Relaxed structures from a DFT study of an O vacancy holding one H in amorphous In-Sn oxide (In:Sn = 1:1)

They can include metastable forms and reference structures, such as a clean host or a free molecule. Learned potentials proposed many of the starting structures, and made any amorphous part.

A periodic cell (In28O98Sn28), relaxed in r2SCAN:
154
Lattice="12.5874 0 0 0 12.5874 0 0 0 12.5874" pbc="T T T"
O 7.756 7.19 0.068
O 8.027 4.296 0.157
O 1.826 7.649 0.215
O 5.854 9.316 0.161
In 9.424 5.878 0.404
O 10.941 7.411 0.627
O 3.233 10.15 0.566
O 2.267 4.401 0.699
O 12.265 10.044 0.656
O 6.642 1.378 0.816
O 9.517 9.705 0.777
O 10.483 12.155 0.77
In 8.316 12.558 0.769
O 9.584 1.915 0.885
O 0.33 0.374 1.068
O 4.127 6.89 1.294
In 7.738 8.893 1.309
O 12.586 2.883 1.408
In 6.354 3.526 1.382
Sn 5.11 10.749 1.43
In 1.485 9.417 1.52
O 0.271 5.559 1.625
In 2.298 0.025 1.687
Sn 2.227 6.292 1.653
Sn 11.223 1.149 1.931
O 7.102 10.934 1.866
In 10.717 10.485 2.308
Sn 1.652 3.404 2.481
O 9.747 5.877 2.535
O 4.27 12.18 2.485
O 6.089 5.389 2.623
In 11.591 6.9 2.571
O 2.689 1.781 2.658
O 8.856 0.225 2.802
O 7.948 3.658 2.859
In 5.285 7.455 2.926
O 1.548 7.85 2.899
O 4.482 9.403 2.894
O 1.72 11.01 2.887
O 7.371 7.699 2.979
O 5.035 3.126 3.181
O 2.575 5.087 3.265
O 11.543 12.141 3.256
Sn 7.98 5.732 3.363
O 10.629 2.175 3.568
Sn 8.542 1.979 3.661
O 11.633 8.776 3.666
O 9.199 9.945 3.74
In 4.534 1.223 3.806
In 7.696 11.467 4.001
O 6.627 0.91 4.16
O 0.865 3.421 4.331
O 0.034 6.228 4.477
In 3.771 10.677 4.519
Sn 5.349 4.519 4.573
In 0.382 11.509 4.58
O 4.647 6.495 4.653
Sn 0.825 8.185 4.834
O 5.982 10.705 4.818
O 3.296 0.077 5.091
O 7.175 5.416 5.124
Sn 1.731 5.106 5.175
In 11.836 2.474 5.285
Sn 10.11 9.085 5.34
O 1.6 9.952 5.265
O 8.309 2.521 5.492
O 9.46 7.103 5.48
O 0.41 0.753 5.605
O 10.598 4.073 5.748
O 3.48 4.252 5.711
O 2.262 7.043 5.794
O 11.185 10.812 5.767
O 8.579 12.406 5.8
O 5.75 3.157 6.101
In 11.21 5.943 6.128
O 11.889 8.054 6.233
In 6.884 1.211 6.299
Sn 4.277 7.46 6.392
O 4.049 9.565 6.383
O 6.212 8.025 6.571
O 8.638 9.664 6.648
In 2.08 0.859 6.778
O 0.599 4.601 6.767
In 7.764 6.656 6.808
In 6.333 10.158 6.763
Sn 10.212 12.145 6.918
O 10.671 1.6 7.123
In 9.275 3.255 7.095
O 5.777 12.283 7.221
O 3.82 1.778 7.484
Sn 4.393 3.71 7.492
O 5.054 5.74 7.527
O 8.031 4.766 7.74
O 2.705 11.972 8.116
O 10.872 6.187 8.248
O 7.838 2.016 8.252
O 3.736 7.84 8.318
In 12.222 7.786 8.322
In 3.011 9.834 8.268
O 11.839 12.145 8.284
O 0.992 9.437 8.351
O 10.791 9.437 8.414
O 1.114 2.03 8.524
O 9.093 11.77 8.596
Sn 4.5 0.244 8.665
Sn 1.036 4.264 8.718
O 8.215 7.618 8.653
Sn 8.822 9.597 8.699
O 3.003 4.309 8.843
O 6.895 10.167 8.836
O 1.11 6.366 8.913
In 11.607 1.534 9.126
O 11.746 3.711 9.207
O 5.35 3.492 9.278
Sn 7.279 3.848 9.386
Sn 4.937 6.622 9.36
Sn 12.239 10.514 9.374
Sn 8.177 0.582 9.758
O 4.305 10.947 9.76
O 6.137 0.317 9.887
O 9.155 4.087 10.08
Sn 10.822 5.28 10.068
O 6.641 5.677 10.114
O 3.87 1.414 10.313
O 9.853 1.466 10.42
O 5.801 8.096 10.486
O 12.178 8.5 10.511
In 1.782 1.377 10.588
Sn 7.782 7.318 10.629
O 2.899 8.964 10.711
In 1.405 7.343 10.769
O 8.784 9.156 10.752
In 6.311 10.578 10.793
O 1.042 11.186 10.757
O 7.37 2.308 10.911
O 1.523 3.478 10.945
In 3.668 3.98 10.921
O 3.716 6.141 10.898
O 10.957 10.814 10.935
O 12.395 0.995 11.012
O 9.735 6.682 10.965
O 12.579 5.736 11.154
Sn 3.005 10.964 11.328
O 7.917 11.933 11.396
Sn 5.564 1.275 11.68
Sn 9.2 2.917 11.811
Sn 10.658 8.912 11.866
O 10.799 4.223 12.087
In 4.234 7.995 12.119
O 2.558 0.141 12.195
O 5.107 11.834 12.185
Sn 12.135 11.904 12.153
O 4.906 3.107 12.326
Sn 0.254 4.293 12.513

A periodic cell (HIn28O97Sn28, charge +1), relaxed in r2SCAN:
154
Lattice="12.5874 0 0 0 12.5874 0 0 0 12.5874" pbc="T T T"
O 7.767 7.187 0.046
O 8.058 4.271 0.195
O 1.848 7.645 0.21
O 5.867 9.316 0.156
In 9.433 5.882 0.388
O 10.959 7.398 0.612
O 3.251 10.134 0.564
O 2.281 4.397 0.686
O 12.283 10.045 0.652
O 6.659 1.374 0.807
O 9.533 9.68 0.772
O 10.478 12.137 0.796
In 8.33 12.57 0.766
O 9.623 1.903 0.861
O 0.326 0.375 1.077
O 4.146 6.885 1.298
In 7.747 8.883 1.299
O 12.58 2.889 1.418
In 6.409 3.482 1.413
Sn 5.127 10.752 1.425
In 1.496 9.411 1.52
O 0.29 5.554 1.623
In 2.299 0.017 1.687
Sn 2.244 6.288 1.65
O 7.12 10.933 1.865
Sn 11.219 1.149 1.956
In 10.733 10.468 2.299
Sn 1.664 3.401 2.463
O 9.77 5.851 2.523
O 4.291 12.179 2.496
O 2.697 1.776 2.644
O 6.13 5.358 2.623
In 11.605 6.895 2.559
O 8.81 0.26 2.81
In 5.314 7.443 2.918
O 1.545 7.842 2.899
O 4.527 9.405 2.902
O 1.751 11.003 2.9
O 7.962 3.587 2.978
O 7.399 7.677 2.97
O 5.039 3.115 3.181
O 2.593 5.079 3.261
O 11.546 12.131 3.26
Sn 8.012 5.705 3.359
O 10.633 2.135 3.651
O 11.628 8.768 3.662
O 9.209 9.97 3.746
In 4.516 1.229 3.803
Sn 8.574 1.925 3.848
In 7.708 11.465 3.988
O 6.643 1.008 4.286
O 0.893 3.414 4.316
O 0.036 6.212 4.489
In 3.765 10.68 4.496
Sn 5.375 4.51 4.56
O 4.675 6.478 4.644
In 0.391 11.52 4.586
Sn 0.825 8.175 4.832
O 5.997 10.787 4.842
O 3.306 0.08 5.094
O 7.215 5.374 5.128
Sn 1.754 5.089 5.169
In 11.892 2.525 5.334
Sn 10.116 9.102 5.342
O 1.592 9.945 5.268
H 8.339 2.687 5.453
O 9.447 7.131 5.494
O 0.417 0.76 5.626
O 8.672 0.149 5.691
O 10.517 4.075 5.704
O 3.525 4.225 5.706
O 2.272 7.022 5.787
O 11.176 10.841 5.761
O 5.852 3.162 6.125
In 11.186 5.942 6.111
O 11.883 8.058 6.225
In 6.761 1.17 6.389
Sn 4.282 7.447 6.377
O 4.053 9.556 6.357
O 6.221 8.018 6.53
O 8.643 9.796 6.615
O 0.596 4.515 6.737
In 2.101 0.868 6.782
In 7.757 6.642 6.804
In 6.297 10.129 6.768
Sn 10.22 12.187 6.896
O 10.673 1.653 7.114
In 9.234 3.231 7.065
O 5.738 12.214 7.268
O 3.885 1.761 7.46
Sn 4.426 3.707 7.498
O 5.072 5.741 7.526
O 8.028 4.742 7.727
O 2.693 11.968 8.118
O 7.814 1.988 8.169
O 10.875 6.18 8.226
In 3.002 9.831 8.249
O 3.746 7.845 8.3
In 12.217 7.789 8.313
O 0.982 9.446 8.335
O 11.812 12.166 8.283
O 10.785 9.449 8.398
O 1.135 2.022 8.528
O 9.05 11.806 8.525
O 8.22 7.636 8.62
Sn 4.472 0.227 8.705
Sn 1.051 4.254 8.708
Sn 8.818 9.62 8.675
O 3.02 4.298 8.839
O 6.89 10.16 8.839
O 1.106 6.354 8.888
In 11.621 1.548 9.13
O 11.758 3.715 9.197
O 5.367 3.483 9.282
Sn 7.282 3.871 9.405
Sn 4.929 6.626 9.36
Sn 12.233 10.525 9.364
Sn 8.174 0.581 9.753
O 4.298 10.941 9.772
O 6.135 0.336 9.884
O 9.164 4.092 10.069
Sn 10.837 5.286 10.055
O 6.652 5.695 10.098
O 3.857 1.417 10.323
O 9.851 1.476 10.38
O 5.798 8.098 10.481
O 12.181 8.499 10.493
In 1.772 1.369 10.612
Sn 7.789 7.338 10.608
O 2.891 8.954 10.698
O 8.787 9.167 10.731
O 1.035 11.204 10.742
In 1.407 7.334 10.759
In 6.316 10.574 10.8
O 7.391 2.314 10.886
O 1.521 3.474 10.944
In 3.659 3.981 10.947
O 3.711 6.141 10.894
O 9.743 6.691 10.943
O 10.957 10.815 10.932
O 12.381 1.003 11.026
O 0.003 5.737 11.146
Sn 2.985 10.942 11.325
O 7.928 11.937 11.386
Sn 5.564 1.277 11.682
Sn 9.225 2.914 11.802
Sn 10.662 8.9 11.848
O 10.809 4.23 12.068
In 4.234 7.997 12.122
O 2.56 0.12 12.201
O 5.124 11.84 12.188
Sn 12.125 11.906 12.161
O 4.927 3.106 12.328
Sn 0.257 4.294 12.51

A periodic cell (HIn28O97Sn28, charge +1), relaxed in HSE06:
154
Lattice="12.5874 0 0 0 12.5874 0 0 0 12.5874" pbc="T T T"
O 7.761 7.192 0.019
O 5.838 9.329 0.14
O 8.061 4.257 0.18
O 1.785 7.649 0.25
In 9.417 5.877 0.364
O 10.913 7.409 0.608
O 3.222 10.189 0.594
O 2.234 4.418 0.74
O 12.265 10.05 0.677
O 6.668 1.383 0.777
O 9.623 1.886 0.834
O 9.515 9.685 0.796
O 10.475 12.135 0.799
In 8.325 12.565 0.757
O 0.312 0.399 1.062
O 4.097 6.919 1.312
In 7.719 8.882 1.26
O 12.572 2.905 1.443
In 6.396 3.476 1.388
Sn 5.113 10.761 1.415
In 1.488 9.427 1.541
O 0.245 5.586 1.638
In 2.295 0.03 1.664
Sn 2.199 6.306 1.677
Sn 11.207 1.145 1.94
O 7.102 10.923 1.858
In 10.715 10.476 2.313
Sn 1.649 3.407 2.49
O 9.721 5.867 2.504
O 4.292 12.203 2.467
O 2.679 1.785 2.635
O 6.096 5.348 2.594
In 11.553 6.903 2.562
O 8.775 0.257 2.803
O 7.938 3.583 2.948
In 5.278 7.455 2.918
O 7.354 7.67 2.918
O 1.561 7.868 2.921
O 4.543 9.436 2.916
O 1.722 11.041 2.883
O 5.039 3.119 3.189
O 11.542 12.135 3.249
O 2.556 5.093 3.277
Sn 7.96 5.703 3.303
O 10.603 2.119 3.629
O 11.615 8.749 3.672
In 4.513 1.234 3.778
Sn 8.541 1.927 3.813
O 9.224 9.975 3.782
In 7.718 11.453 3.989
O 6.639 1.022 4.292
O 0.887 3.423 4.346
O 0.038 6.223 4.506
In 3.806 10.696 4.513
Sn 5.374 4.51 4.561
O 4.695 6.481 4.648
In 0.386 11.524 4.574
Sn 0.825 8.173 4.835
O 6.028 10.793 4.875
O 3.346 0.085 5.088
O 7.217 5.39 5.089
Sn 1.756 5.104 5.184
O 1.575 9.949 5.246
In 11.874 2.484 5.292
H 8.357 2.681 5.419
Sn 10.137 9.105 5.368
O 9.485 7.148 5.545
O 0.452 0.765 5.605
O 8.653 0.126 5.712
O 10.572 4.056 5.747
O 3.531 4.237 5.702
O 2.293 7.033 5.776
O 11.169 10.855 5.767
O 5.854 3.17 6.12
In 11.213 5.938 6.135
O 11.911 8.065 6.244
O 4.061 9.546 6.34
In 6.756 1.15 6.384
Sn 4.292 7.446 6.38
O 6.23 8.008 6.547
O 8.665 9.796 6.641
In 2.118 0.875 6.774
O 0.634 4.595 6.773
In 7.78 6.643 6.79
In 6.327 10.117 6.785
Sn 10.197 12.172 6.911
In 9.239 3.202 7.037
O 10.673 1.624 7.104
O 5.742 12.208 7.289
O 3.891 1.762 7.46
Sn 4.429 3.706 7.485
O 5.04 5.746 7.527
O 8.051 4.728 7.692
O 2.715 11.965 8.082
O 7.821 1.979 8.152
O 10.928 6.169 8.248
In 2.999 9.842 8.204
In 12.239 7.79 8.331
O 3.784 7.878 8.299
O 11.793 12.151 8.295
O 0.996 9.448 8.389
O 10.799 9.447 8.41
O 1.145 2.023 8.534
O 9.044 11.798 8.541
O 8.238 7.64 8.609
Sn 4.468 0.227 8.705
Sn 1.065 4.281 8.724
Sn 8.836 9.61 8.692
O 3.025 4.271 8.833
O 6.908 10.144 8.859
O 1.128 6.373 8.954
In 11.639 1.54 9.119
O 11.799 3.708 9.221
O 5.389 3.494 9.251
Sn 4.951 6.635 9.348
Sn 7.303 3.869 9.371
Sn 12.223 10.526 9.38
Sn 8.179 0.585 9.752
O 4.26 10.94 9.779
O 6.137 0.328 9.88
O 9.181 4.055 10.037
O 6.683 5.696 10.041
Sn 10.847 5.259 10.062
O 3.867 1.409 10.316
O 9.856 1.47 10.369
O 5.826 8.077 10.476
O 12.15 8.496 10.514
In 1.782 1.403 10.622
Sn 7.808 7.325 10.586
O 8.841 9.129 10.729
In 1.36 7.364 10.816
O 2.912 8.916 10.772
In 6.287 10.611 10.786
O 1.016 11.133 10.783
O 7.396 2.312 10.858
In 3.696 3.973 10.903
O 3.789 6.109 10.892
O 9.713 6.617 10.93
O 12.407 0.956 10.99
O 1.556 3.486 10.978
O 10.961 10.818 10.95
O 12.579 5.725 11.168
Sn 2.962 10.915 11.335
O 7.919 11.942 11.38
Sn 5.573 1.273 11.667
Sn 9.224 2.908 11.784
Sn 10.661 8.931 11.879
O 10.809 4.206 12.064
In 4.275 7.952 12.107
O 2.54 0.109 12.175
O 5.127 11.853 12.186
Sn 12.129 11.902 12.169
O 4.927 3.093 12.305
Sn 0.25 4.306 12.539

A periodic cell (In28O98Sn28), relaxed in HSE06:
154
Lattice="12.5874 0 0 0 12.5874 0 0 0 12.5874" pbc="T T T"
O 7.75 7.194 0.037
O 5.826 9.329 0.145
O 8.032 4.28 0.152
O 1.754 7.653 0.256
In 9.408 5.875 0.38
O 10.895 7.42 0.626
O 3.202 10.208 0.598
O 2.224 4.425 0.747
O 12.245 10.048 0.679
O 6.646 1.382 0.786
O 9.499 9.706 0.799
O 10.477 12.15 0.774
In 8.31 12.555 0.759
O 9.588 1.897 0.856
O 0.313 0.398 1.055
O 4.076 6.927 1.306
In 7.71 8.891 1.269
O 12.579 2.9 1.43
In 6.344 3.509 1.363
Sn 5.096 10.759 1.42
In 1.475 9.432 1.538
O 0.228 5.586 1.643
In 2.293 0.036 1.662
Sn 2.181 6.31 1.679
Sn 11.207 1.142 1.921
O 7.085 10.926 1.857
In 10.694 10.489 2.321
Sn 1.638 3.41 2.503
O 9.699 5.885 2.517
O 4.269 12.205 2.451
O 2.674 1.791 2.641
O 6.055 5.375 2.591
In 11.539 6.904 2.576
O 8.824 0.229 2.791
O 7.921 3.639 2.843
In 5.252 7.463 2.923
O 7.329 7.685 2.921
O 1.559 7.875 2.921
O 4.503 9.434 2.907
O 1.685 11.048 2.866
O 5.035 3.126 3.193
O 11.534 12.141 3.247
O 2.54 5.101 3.278
Sn 7.926 5.72 3.301
O 10.607 2.156 3.558
Sn 8.518 1.972 3.651
O 11.615 8.752 3.678
In 4.532 1.223 3.778
O 9.21 9.953 3.775
In 7.701 11.462 4.002
O 6.619 0.911 4.165
O 0.863 3.429 4.354
O 0.033 6.235 4.494
In 3.816 10.689 4.537
Sn 5.347 4.519 4.575
In 0.378 11.516 4.566
O 4.669 6.498 4.656
Sn 0.824 8.181 4.837
O 6.011 10.708 4.852
O 3.331 0.078 5.079
O 7.178 5.431 5.082
Sn 1.733 5.119 5.186
O 1.58 9.955 5.24
In 11.829 2.448 5.257
Sn 10.128 9.093 5.364
O 8.309 2.507 5.478
O 9.495 7.127 5.539
O 0.442 0.759 5.587
O 3.485 4.265 5.708
O 10.652 4.055 5.8
O 2.282 7.052 5.781
O 11.179 10.825 5.774
O 8.575 12.403 5.806
O 5.754 3.176 6.101
In 11.23 5.943 6.151
In 6.883 1.201 6.292
O 11.919 8.059 6.254
Sn 4.288 7.458 6.393
O 4.051 9.55 6.362
O 6.222 8.016 6.584
O 8.662 9.682 6.672
In 2.099 0.866 6.765
O 0.636 4.666 6.798
In 7.782 6.654 6.796
In 6.372 10.147 6.779
Sn 10.195 12.134 6.931
O 10.673 1.575 7.118
In 9.278 3.232 7.073
O 5.788 12.283 7.239
O 3.829 1.78 7.478
Sn 4.394 3.712 7.481
O 5.024 5.747 7.528
O 8.054 4.758 7.713
O 2.733 11.969 8.073
O 7.845 2.01 8.242
In 3.01 9.845 8.223
O 10.926 6.175 8.271
In 12.244 7.786 8.339
O 3.775 7.873 8.317
O 11.82 12.129 8.297
O 1.008 9.439 8.406
O 10.807 9.435 8.426
O 1.125 2.029 8.53
O 8.234 7.626 8.639
O 9.085 11.768 8.603
Sn 4.498 0.247 8.66
Sn 1.048 4.29 8.733
Sn 8.842 9.591 8.716
O 3.006 4.283 8.838
O 6.913 10.153 8.855
O 1.13 6.382 8.976
In 11.626 1.526 9.116
O 5.37 3.504 9.25
O 11.786 3.704 9.232
Sn 4.96 6.631 9.347
Sn 7.298 3.847 9.358
Sn 12.231 10.515 9.392
Sn 8.182 0.587 9.756
O 4.265 10.944 9.766
O 6.138 0.309 9.881
O 9.17 4.055 10.055
Sn 10.832 5.255 10.075
O 6.673 5.681 10.058
O 3.88 1.405 10.301
O 9.858 1.464 10.408
O 5.83 8.077 10.479
O 12.149 8.496 10.532
In 1.79 1.409 10.597
Sn 7.803 7.308 10.604
O 8.839 9.12 10.749
In 1.36 7.373 10.824
O 2.92 8.926 10.789
In 6.282 10.617 10.775
O 1.025 11.119 10.797
O 7.374 2.305 10.888
In 3.7 3.974 10.885
O 3.794 6.111 10.895
O 12.418 0.947 10.976
O 1.555 3.487 10.979
O 9.709 6.613 10.952
O 10.962 10.816 10.952
O 12.569 5.722 11.174
Sn 2.982 10.937 11.337
O 7.908 11.939 11.389
Sn 5.57 1.27 11.662
Sn 9.201 2.912 11.795
Sn 10.66 8.94 11.896
O 10.799 4.203 12.084
In 4.283 7.949 12.102
O 2.539 0.131 12.167
O 5.108 11.845 12.178
Sn 12.136 11.901 12.162
O 4.906 3.092 12.305
Sn 0.246 4.305 12.541

A periodic cell (HIn28O97Sn28, charge +1), relaxed in r2SCAN:
154
Lattice="12.5874 0 0 0 12.5874 0 0 0 12.5874" pbc="T T T"
O 7.764 7.166 0.066
O 5.886 9.354 0.149
O 8.048 4.285 0.165
O 1.807 7.662 0.213
In 9.448 5.871 0.396
O 2.322 4.462 0.618
O 11.037 7.34 0.596
O 3.265 10.12 0.565
O 12.261 10.046 0.668
In 8.302 0.064 0.795
O 6.63 1.427 0.79
O 9.633 1.899 0.792
O 9.56 9.592 0.807
O 10.42 12.111 0.839
O 0.275 0.362 1.081
O 0.04 2.872 1.339
O 4.137 6.942 1.293
In 7.731 8.9 1.277
In 6.401 3.545 1.383
Sn 5.121 10.788 1.412
In 1.484 9.426 1.515
Sn 2.248 6.314 1.638
In 2.262 0.057 1.685
O 0.318 5.494 1.657
O 7.123 10.987 1.85
Sn 11.184 1.137 1.959
In 10.724 10.453 2.318
Sn 1.628 3.448 2.442
O 9.753 5.921 2.524
O 4.264 12.205 2.469
O 2.697 1.833 2.599
O 6.095 5.428 2.624
In 11.629 6.88 2.563
O 8.728 0.436 2.875
O 7.98 3.716 2.894
In 5.284 7.495 2.93
O 1.511 7.845 2.892
O 4.514 9.45 2.897
O 1.715 11.031 2.87
O 7.367 7.756 2.984
O 5.086 3.139 3.174
O 2.607 5.09 3.245
O 11.494 12.137 3.297
Sn 7.989 5.808 3.355
O 10.713 2.234 3.564
In 4.493 1.255 3.741
O 11.602 8.761 3.669
O 9.184 10.017 3.763
Sn 8.606 2.161 3.899
In 7.654 11.522 3.947
O 0.901 3.412 4.313
O 6.55 0.964 4.404
Sn 5.347 4.561 4.541
O 0.028 6.203 4.488
In 3.799 10.685 4.535
In 0.393 11.513 4.565
O 4.648 6.515 4.651
Sn 0.812 8.172 4.84
O 6.014 10.724 4.849
O 3.321 0.093 5.087
O 7.204 5.392 5.11
Sn 1.742 5.091 5.162
O 1.608 9.939 5.236
In 11.895 2.483 5.325
Sn 10.096 9.076 5.319
O 9.437 7.093 5.454
O 0.443 0.74 5.629
H 8.857 0.68 5.593
O 10.534 4.022 5.715
O 3.506 4.224 5.713
O 2.257 7.021 5.796
O 11.228 10.772 5.773
O 8.668 12.356 5.873
O 5.866 3.276 6.129
In 11.169 5.894 6.125
O 11.867 8.028 6.217
In 6.337 1.216 6.443
Sn 4.266 7.449 6.404
O 4.052 9.544 6.382
In 8.938 3.06 6.619
O 6.218 7.981 6.572
O 0.597 4.53 6.739
O 8.656 9.695 6.655
In 2.133 0.862 6.78
In 7.778 6.62 6.815
In 6.346 10.085 6.779
Sn 10.373 12.036 7.038
O 10.603 1.528 7.053
O 5.658 12.095 7.312
O 4.02 1.719 7.393
Sn 4.405 3.734 7.524
O 5.035 5.74 7.534
O 8.11 4.673 7.627
O 7.73 1.908 8.069
O 10.889 6.207 8.228
O 2.662 11.976 8.16
O 3.747 7.837 8.331
In 12.246 7.792 8.286
O 1.005 9.44 8.342
In 3.023 9.823 8.283
O 10.813 9.484 8.395
O 11.931 12.15 8.355
O 1.157 2.037 8.491
O 8.248 7.592 8.645
O 9.12 11.739 8.608
Sn 1.061 4.271 8.701
Sn 8.839 9.573 8.715
Sn 4.447 0.183 8.759
O 3.028 4.264 8.919
O 1.136 6.362 8.876
O 6.914 10.133 8.864
In 11.6 1.589 9.081
O 5.419 3.433 9.222
O 11.787 3.726 9.22
Sn 7.322 3.848 9.296
Sn 4.927 6.601 9.379
Sn 12.274 10.482 9.432
Sn 8.174 0.576 9.713
O 4.301 10.919 9.796
O 6.138 0.314 9.883
Sn 10.828 5.297 10.034
O 6.665 5.67 10.035
O 9.137 4.155 10.083
O 3.841 1.394 10.321
O 9.835 1.522 10.303
O 5.797 8.062 10.506
O 12.191 8.493 10.487
In 1.744 1.35 10.595
Sn 7.783 7.303 10.626
O 2.883 8.969 10.704
O 7.393 2.313 10.833
In 1.423 7.337 10.753
O 8.771 9.148 10.763
In 6.357 10.61 10.816
O 1.033 11.178 10.81
O 3.68 6.176 10.915
O 12.35 0.97 10.986
O 1.472 3.436 10.963
O 9.768 6.72 10.958
O 10.942 10.777 10.955
In 3.526 4.06 11.132
O 0.013 5.741 11.122
Sn 2.992 10.96 11.351
O 7.944 11.984 11.399
Sn 5.569 1.321 11.648
Sn 9.205 2.934 11.758
Sn 10.67 8.849 11.863
O 10.795 4.245 12.059
In 4.24 8.038 12.115
O 2.546 0.14 12.21
O 5.117 11.868 12.181
Sn 12.073 11.902 12.171
O 4.927 3.143 12.312
Sn 0.235 4.301 12.485

A periodic cell (HIn28O97Sn28, charge +1), relaxed in HSE06:
154
Lattice="12.5874 0 0 0 12.5874 0 0 0 12.5874" pbc="T T T"
O 7.748 7.162 0.029
O 5.872 9.389 0.121
O 8.05 4.262 0.158
O 1.754 7.686 0.24
In 9.425 5.867 0.364
O 2.315 4.528 0.638
O 10.985 7.349 0.592
O 3.258 10.143 0.576
O 6.621 1.432 0.745
O 12.235 10.05 0.685
In 8.277 0.057 0.778
O 9.626 1.863 0.751
O 9.53 9.581 0.822
O 10.39 12.077 0.843
O 0.216 0.41 1.087
In 7.694 8.89 1.231
O 4.099 7 1.303
O 0.069 2.921 1.352
In 6.391 3.522 1.366
Sn 5.106 10.812 1.402
In 1.473 9.453 1.52
In 2.229 0.101 1.676
O 0.296 5.546 1.661
Sn 2.217 6.359 1.659
O 7.105 10.99 1.848
Sn 11.103 1.077 1.979
In 10.7 10.421 2.326
O 4.25 12.243 2.425
Sn 1.623 3.472 2.465
O 9.704 5.918 2.5
O 2.688 1.86 2.596
O 6.054 5.408 2.593
In 11.572 6.877 2.565
O 1.656 11.081 2.824
O 8.709 0.445 2.864
O 7.947 3.688 2.884
In 5.254 7.508 2.936
O 7.327 7.733 2.922
O 1.541 7.886 2.907
O 4.545 9.491 2.915
O 5.087 3.133 3.189
O 2.577 5.113 3.246
Sn 7.931 5.782 3.287
O 11.461 12.099 3.303
O 10.684 2.211 3.555
In 4.5 1.25 3.725
O 11.592 8.732 3.671
O 9.194 10.001 3.797
Sn 8.558 2.148 3.91
In 7.677 11.505 3.947
O 0.902 3.431 4.337
O 6.564 0.974 4.42
Sn 5.343 4.558 4.546
O 0.037 6.213 4.491
In 0.387 11.504 4.547
In 3.861 10.688 4.577
O 4.669 6.517 4.658
Sn 0.822 8.17 4.834
O 6.055 10.73 4.885
O 3.364 0.085 5.076
O 7.203 5.411 5.067
Sn 1.749 5.111 5.172
O 1.61 9.942 5.191
In 11.894 2.445 5.279
Sn 10.118 9.074 5.348
O 9.486 7.108 5.513
O 0.481 0.737 5.592
H 8.861 0.669 5.623
O 3.505 4.243 5.718
O 10.606 4.002 5.762
O 2.282 7.035 5.779
O 11.24 10.763 5.79
O 8.714 12.33 5.85
O 5.842 3.283 6.12
In 11.204 5.891 6.145
O 11.91 8.031 6.231
Sn 4.281 7.445 6.414
O 4.065 9.532 6.388
In 6.332 1.238 6.453
In 8.987 3.044 6.608
O 6.23 7.97 6.583
O 8.675 9.691 6.677
In 2.143 0.849 6.77
O 0.645 4.613 6.775
In 7.803 6.621 6.795
In 6.381 10.076 6.801
O 10.632 1.498 7.043
Sn 10.38 12.02 7.05
O 5.677 12.108 7.317
O 4.003 1.717 7.387
Sn 4.391 3.73 7.529
O 4.997 5.736 7.547
O 8.133 4.663 7.582
O 7.773 1.892 8.039
O 2.688 11.957 8.117
O 10.94 6.197 8.244
O 3.777 7.849 8.335
In 12.266 7.795 8.298
In 3.027 9.815 8.281
O 1.017 9.439 8.395
O 10.828 9.485 8.407
O 11.927 12.135 8.367
O 1.17 2.039 8.497
O 8.257 7.594 8.631
O 9.121 11.733 8.605
Sn 4.446 0.177 8.744
Sn 1.088 4.302 8.714
Sn 8.858 9.563 8.728
O 1.156 6.384 8.937
O 6.933 10.119 8.886
O 3.045 4.24 8.968
In 11.623 1.585 9.076
O 5.479 3.362 9.139
O 11.834 3.725 9.237
Sn 7.346 3.843 9.248
Sn 4.926 6.588 9.383
Sn 12.269 10.482 9.455
Sn 8.187 0.578 9.7
O 4.274 10.923 9.801
O 6.146 0.309 9.866
O 9.156 4.112 10.044
Sn 10.837 5.273 10.034
O 6.677 5.654 9.983
O 3.842 1.337 10.315
O 9.847 1.514 10.289
O 5.811 8.026 10.502
O 12.16 8.495 10.507
In 1.755 1.385 10.597
Sn 7.79 7.285 10.596
O 2.894 8.963 10.745
O 7.402 2.305 10.803
In 1.383 7.376 10.798
O 8.828 9.103 10.754
In 6.33 10.663 10.799
O 3.714 6.186 10.937
O 9.731 6.644 10.939
O 1.018 11.121 10.855
O 12.378 0.928 10.954
O 1.471 3.438 11.023
O 10.946 10.786 10.972
O 0 5.739 11.141
In 3.46 4.131 11.265
Sn 2.98 10.963 11.363
O 7.938 11.986 11.383
Sn 5.569 1.336 11.605
Sn 9.202 2.924 11.737
Sn 10.664 8.879 11.885
O 10.786 4.229 12.053
In 4.266 8.043 12.104
O 2.499 0.136 12.208
O 5.103 11.892 12.17
Sn 12.07 11.909 12.183
O 4.919 3.142 12.287
Sn 0.212 4.327 12.515
